First-principles data

r²SCAN gives an O atom (bonded to 1 In and 2 Zn; 3.14 Å from the defect) at an O vacancy (charge +2; the missing O was bonded to 2 In, 1 Ga and 1 Zn; nearest metals In at 2.3 Å, In at 2.3 Å, Zn at 2.5 Å, Ga at 2.9 Å and Ga at 3.2 Å) in amorphous InGaZnO4 (remark: not checked against measurements; a learned potential made the glass; without the cell's charged background, about 0.2 eV higher per unit of positive charge; with the core hole its sign may differ) a ΔE_B(O 1s, initial state) with respect to the pristine-film O average of -0.63 eV and an O 1s BE shift (initial state only, same atom, defective minus pristine) of 0.13 eV.